Computed values

According to B3LYP-D4/C-PCM with 12 explicit outer waters, aqueous-phase [Si(C<sub>6</sub>H<sub>5</sub>O<sub>3</sub>)(OH)<sub>4</sub>]− (trigonal bipyramidal, singlet, ligand bound by 1 phenolic O; ligand, in any protonation state: maltolate) has a mean bond length from Si to the ligand's phenolic O of 1.845 Å, a mean bond length from Si to hydroxide of 1.702 Å, a number of hydrogen bonds donated to the outer waters of 2 and a number of hydrogen bonds accepted from the outer waters of 7.